First-principles data

| Formula | Space group | Case | Method | Remark | Result |
|---|---|---|---|---|---|
| diamond cubic Si | Fd-3m | interstitial Sc, net spin 1 μB at charge +2 and 2 μB at charge +1 | DD-r2SCAN | the spin is unsure; such values missed their lab check | vertical PL energy, conduction band electron captured by the defect at q = +2 0.60 eV; vertical photoionization energy for electron emission from charge state +1 0.72 eV; vertical luminescence energy for valence-band hole capture, initial defect charge +1 0.43 eV; vertical photoionisation energy for hole release from charge state +2 0.55 eV |
| zinc-blende Si0.5Ge0.5 | - | Cd-on-Si substitution, ordered compound, not a random alloy, M_tot(q = -1) = 1 μB, M_tot(q = -2) = 0 μB | DD-r2SCAN | such values missed their lab check | vertical PL energy, conduction band electron captured by the defect at q = -1 0.42 eV; vertical photoionization energy for electron emission from charge state -2 0.63 eV; vertical luminescence energy for valence-band hole capture, initial defect charge -2 0.47 eV; vertical photoionisation energy for hole release from charge state -1 0.68 eV |
| α-quartz SiO2 | P3_221, no. 154 | O self-interstitial, N↑ − N↓ equivalent to 1 μB at q = +1 and 0 μB at q = 0, higher-lying local minimum at q = +1 | DFT-HSE06 | such energies were too low in their lab check | vertical PL energy, conduction band electron captured by the defect at q = +1 4.77 eV; vertical photoionisation energy for hole release from charge state +1 3.06 eV |
| beta-Si3N4 | - | Pt-on-Si substitution, total spin moment of 1 μB in the -3 charge state and 0 μB in the -4 charge state | DFT-r2SCAN | an unsure charge correction; such energies were too low in their lab check | vertical PL energy, conduction band electron captured by the defect at q = -3 0.25 eV; vertical photoionization energy for electron emission from charge state -4 2.36 eV; vertical luminescence energy for valence-band hole capture, initial defect charge -4 2.63 eV; vertical photoionisation energy for hole release from charge state -3 4.74 eV |
| baddeleyite-type HfO2 | - | Ag-on-Hf substitution, total spin moment of 0 μB in the -1 charge state and 1 μB in the -2 charge state | DFT-HSE06 | such energies were too low in their lab check | vertical PL energy, conduction band electron captured by the defect at q = -1 2.36 eV; vertical photoionization energy for electron emission from charge state -2 4.76 eV |
| ordered Hf0.5Zr0.5O2 | Pc, no. 7 | Pt-on-Hf substitution, total spin moment of 1 μB in the -3 charge state and 0 μB in the -4 charge state | DFT-r2SCAN | it has rearranged away from the named sites; one charge is never the lowest (negative U); such energies were too low in their lab check | vertical PL energy, conduction band electron captured by the defect at q = -3 0.16 eV; vertical photoionization energy for electron emission from charge state -4 2.93 eV |
| baddeleyite (ZrO2) | - | S-on-O substitution, O site with 3 Zr ligands, mean bond length 2.09 Å, net spin moment 1 μB when the charge is +5 and 0 μB when it is +4, metastable geometry at charge +4 | HISS | it has rearranged away from the named sites; one charge is never the lowest (negative U); an unsure charge correction; such values missed their lab check | vertical PL energy, conduction band electron captured by the defect at q = +5 3.83 eV |
| InGaZnO4 | P2/m, no. 10 | Ag-on-Ga substitution, ordered cations, spin moment of 1 μB in the +1 charge state and 0 μB in the 0 charge state | DFT-r2SCAN | one charge would lose its carrier to a band; depends on the cell's size; such energies were too low in their lab check | vertical PL energy, conduction band electron captured by the defect at q = +1 1.62 eV; vertical photoionisation energy for hole release from charge state +1 0.17 eV |
| 4H-SiC | - | vanadium-on-Si substitution, at the k site of Si, total magnetic moment 0 μ_B for q = +1 and 1 μ_B for q = 0 | DFT-HSE06 | such energies were too low in their lab check | vertical PL energy, conduction band electron captured by the defect at q = +1 1.72 eV; vertical photoionization energy for electron emission from charge state 0 2.44 eV; vertical luminescence energy for valence-band hole capture, initial defect charge 0 0.70 eV; vertical photoionisation energy for hole release from charge state +1 1.42 eV |
| corundum (Al2O3) | - | C in an interstitial position, N↑ − N↓ equivalent to 1 μB at q = +1 and 0 μB at q = 0, higher-lying local minimum at q = +1 | DFT-r2SCAN | one charge is never the lowest (negative U); such energies were too low in their lab check | vertical PL energy, conduction band electron captured by the defect at q = +1 2.72 eV; vertical photoionization energy for electron emission from charge state 0 5.51 eV; vertical luminescence energy for valence-band hole capture, initial defect charge 0 1.64 eV; vertical photoionisation energy for hole release from charge state +1 4.44 eV |
| β-Ga2O3 | C2/m | Te on O's site, on the O site with 3 Ga neighbours at a mean 1.91 Å, net spin 1 μB at charge +3 and 0 μB at charge +2 | HISS | one charge is never the lowest (negative U); the host also self-traps holes; such values missed their lab check | vertical luminescence energy for valence-band hole capture, initial defect charge +2 0.78 eV; vertical photoionisation energy for hole release from charge state +3 3.25 eV |
| wurtzite GaN | P63mc | W on Ga's site, net spin 0 μB at charge +3 and 1 μB at charge +2 | DFT-HSE06 | such energies were too low in their lab check | vertical PL energy, conduction band electron captured by the defect at q = +3 1.11 eV; vertical photoionization energy for electron emission from charge state +2 2.40 eV; vertical luminescence energy for valence-band hole capture, initial defect charge +2 0.81 eV; vertical photoionisation energy for hole release from charge state +3 2.10 eV |